{"formula": "monoclinic NbTaV₂O₈", "sg": "Pm", "case": "(001) plane strained biaxially by +1.5%", "xc": "revPBE", "total magnetic moment per atom [μ_B/atom]": 0.33}
{"formula": "hexagonal TaMo₂ReS₈", "sg": "P6̄m2", "xc": "PET-OMat-S (machine-learned potential)", "remark": "doubtful: it includes the strain energy of another functional's geometry", "formation energy from the elements [eV/atom]": -0.75}
{"formula": "hcp Hf", "sg": "P63/mmc", "xc": "LDA (VWN)", "ab-plane ρ × λ [10⁻¹⁶ Ω m²]": 15.10, "product of resistivity and electron mean free path along the c direction [10⁻¹⁶ Ω m²]": 11.44}
{"formula": "MoReTe4", "sg": "P-6m2", "case": "at 3 GPa", "xc": "PBE", "electronic density of states near the Fermi level (within about 0.2 eV) [states/eV per atom]": 0.586, "spin polarization ratio near the Fermi energy [%]": 22.71}
{"formula": "trigonal GeSiC₂", "sg": "P3m1", "xc": "revPBE", "direction-averaged hole mass m_h (harmonic mean) [mₑ]": 0.557}
{"formula": "cubic cesium lead iodide", "sg": "Pm3̄m", "case": "cell parameters taken from CsPbBr₃", "xc": "vdW-DF2", "modulus of rigidity (Hill average) [GPa]": 11.50, "VRH Young's modulus [GPa]": 31.28, "c11 [GPa]": 83.95, "c12 [GPa]": 13.90, "c44 [GPa]": 4.19}
{"formula": "As2Se3", "sg": "R-3m", "xc": "PBE+D4", "calculated energy gap [eV]": 0.17, "expt.": "As2Se3 (amorphous): optical gap 1.76 eV (298 K, Tauc gap)"}
{"formula": "rock-salt magnesium sulfide", "sg": "Fm3̄m", "xc": "PET-OMAD-S (machine-learned potential)", "longitudinal wave velocity of the polycrystalline aggregate [km s⁻¹]": 7.296, "transverse sound velocity v_t of the polycrystalline aggregate [km s⁻¹]": 4.482, "Debye temperature from elastic constants [K]": 568.8}
{"formula": "Sn3N4", "sg": "I-43d", "xc": "PBEsol", "B_0 [GPa]": 75, "expt.": "Sn3N4 (γ, spinel, Fd-3m): bulk modulus 149 GPa (equation of state)"}
{"formula": "monoclinic Mo₂F₅", "sg": "C2/c", "xc": "PBEsol", "cell volume per atom [A^3/atom]": 12.2}
{"formula": "tetragonal W₄Mo", "sg": "I4/mmm", "xc": "PBE", "product of resistivity and electron mean free path along the c direction [10⁻¹⁶ Ω m²]": 8.512}
{"formula": "L12 VRh₃", "xc": "MACE-MPA-0 (machine-learned potential)", "longitudinal wave velocity of the polycrystalline aggregate [km s⁻¹]": 6.528, "transverse sound velocity v_t of the polycrystalline aggregate [km s⁻¹]": 3.704, "Debye temperature from elastic constants [K]": 509.6}